Computed values

compound, space group, case, lab value, functional, remark, result
TaHfS3Te, "P3m1, no. 156", at 0.5 GPa, -, r2SCAN+D3(BJ), -, N(E) within ~0.2 eV of EF 0.499 states/eV per atom
Mg2CuO3, Immm, -, -, PW91, -, N(E) within ~0.2 eV of EF 0.114 states/eV per atom
TiNi2Al, "Fm-3m, no. 225", -, "TiNi2Al (phase not stated): Young's modulus 262.3 GPa (reaction phase in brazed joint, nanoindentation)", PBEsol, -, N(E) within ~0.2 eV of EF 0.854 states/eV per atom; average vF 2.891 10⁵ m/s; GH 71.60 GPa; aggregate Young's modulus Y (VRH) 189.6 GPa; elastic constant C11 233.3 GPa; elastic constant C12 152.6 GPa
Cr3FeSi4, "R3, no. 146", -, -, PBE, -, N(E) within ~0.2 eV of EF 0.713 states/eV per atom; spin polarisation in the vicinity of the Fermi level -8.36 %; maximum site-projected spin moment 0.847 μ_B
Cu3Au-type ScPt3, -, -, -, PBE, -, N(E) within ~0.2 eV of EF 0.709 states/eV per atom; average vF 3.770 10⁵ m/s
RuCu3, "P4/mmm, no. 123", -, -, vdW-DF, -, N(E) within ~0.2 eV of EF 0.868 states/eV per atom; average vF 4.008 10⁵ m/s
hcp palladium, -, -, "Pd (Fm-3m): shear modulus 43 GPa (polycrystal, coarse-grained, fully dense), Young's modulus 124 GPa (298 K)", PBE, -, N(E) within ~0.2 eV of EF 2.421 states/eV per atom; GH 34.85 GPa; aggregate Young's modulus Y (VRH) 97.74 GPa; elastic constant C11 223.0 GPa; elastic constant C12 160.2 GPa; elastic constant C13 121.5 GPa
RbAgF3, "I4/mcm, no. 140", on the lattice of CsAgF3, -, optB88-vdW, -, N(E) within ~0.2 eV of EF 0.230 states/eV per atom
Sr2TiFeO6, "Fm-3m, no. 225", -, -, AM05, doubtful, N(E) within ~0.2 eV of EF 0.346 states/eV per atom; spin polarisation in the vicinity of the Fermi level -92.91 %; maximum site-projected spin moment 1.587 μ_B
HfPd5, "F-43m, no. 216", -, -, PBEsol, -, N(E) within ~0.2 eV of EF 0.671 states/eV per atom
GeVCSn, "R3m, no. 160", at 8 GPa, -, LDA, -, N(E) within ~0.2 eV of EF 0.545 states/eV per atom; average vF 5.429 10⁵ m/s
ordered ReS1.5Te0.5, "P3m1, no. 156", -, -, r2SCAN, -, N(E) within ~0.2 eV of EF 0.570 states/eV per atom; spin polarisation in the vicinity of the Fermi level 31.88 %; maximum site-projected spin moment 0.693 μ_B
AgIn, "P3m1, no. 156", "+2.4% biaxial strain in the (0001) plane, other dimensions held", -, SCAN, "doubtful: the k-mesh, or the interpolation on it, may be too coarse", N(E) within ~0.2 eV of EF 0.335 states/eV per atom
RhO2, P42/mnm, -, -, PBE, -, N(E) within ~0.2 eV of EF 0.600 states/eV per atom
Mn2NiAgSb2, R3m, on the lattice of Mn2NiCuSb2, -, PBEsol, -, N(E) within ~0.2 eV of EF 0.377 states/eV per atom; spin polarisation in the vicinity of the Fermi level -4.43 %; maximum site-projected spin moment 3.696 μ_B
Ti4NbN5, C2/m, +1% uniaxial strain along [100], -, PBE, -, N(E) within ~0.2 eV of EF 0.437 states/eV per atom; E(ε) − E(0) 1.110 meV per atom; σ_uniaxial (tensile > 0) 3.704 GPa
Bi3AlN4, "P-43m, no. 215", -, -, SCAN, -, N(E) within ~0.2 eV of EF 0.320 states/eV per atom
Mn2Fe4CdGe, "R-3m, no. 166", -, -, LDA, doubtful, N(E) within ~0.2 eV of EF 0.846 states/eV per atom; spin polarisation in the vicinity of the Fermi level 68.67 %; maximum site-projected spin moment 2.550 μ_B
Ge3C2, "Imm2, no. 44", at 4 GPa, -, r2SCAN+rVV10, -, N(E) within ~0.2 eV of EF 0.130 states/eV per atom
AgInAu2Sn, "P3m1, no. 156", -, -, PBEsol, -, N(E) within ~0.2 eV of EF 0.355 states/eV per atom
TiIrSi4, R-3m, on the lattice of TiNiSi4, -, PBEsol, -, N(E) within ~0.2 eV of EF 0.338 states/eV per atom
Ta2S5, "I4/mmm, no. 139", -, -, PBE, -, N(E) within ~0.2 eV of EF 0.445 states/eV per atom; total-energy difference E − E_C2/m 164.6 meV per atom
TaReB, Fmmm, -, -, PBE, -, N(E) within ~0.2 eV of EF 0.603 states/eV per atom
CuZr, "Pm-3m, no. 221", -, -, LDA, -, N(E) within ~0.2 eV of EF 1.339 states/eV per atom; average vF 3.109 10⁵ m/s
WPF, P-6m2, -, -, PBE+D3(BJ), -, N(E) within ~0.2 eV of EF 0.911 states/eV per atom
ordered Hf1.5Zr0.5N, "Amm2, no. 38", -1.5% biaxial strain in the (100) plane, -, PBE, -, N(E) within ~0.2 eV of EF 0.445 states/eV per atom; E(ε) − E(0) 9.353 meV per atom; average in-plane stress (tensile positive) -6.389 GPa
LaNi2Si2, I4/mmm, -, -, PBEsol, -, N(E) within ~0.2 eV of EF 0.772 states/eV per atom
BaMnSn2, "I4/mmm, no. 139", -, -, BLYP, -, N(E) within ~0.2 eV of EF 0.857 states/eV per atom; maximum site-projected spin moment 3.483 μ_B
Nb2Ru4CuAl3, "Amm2, no. 38", -, -, PBEsol, -, N(E) within ~0.2 eV of EF 0.529 states/eV per atom
LiOs2CuO6, R32, -, -, PBE, -, N(E) within ~0.2 eV of EF 0.679 states/eV per atom
In2GaNAs2, "Imm2, no. 44", "+2.4% biaxial strain in the (010) plane, other dimensions held", -, PBE, -, N(E) within ~0.2 eV of EF 0.106 states/eV per atom; E(ε) − E(0) 10.68 meV per atom; average in-plane stress (tensile positive) 3.092 GPa
La2MnAlO6, "P4/mmm, no. 123", at 5 GPa, -, PBEsol, doubtful, N(E) within ~0.2 eV of EF 0.218 states/eV per atom; spin polarisation in the vicinity of the Fermi level -50.42 %; maximum site-projected spin moment 3.093 μ_B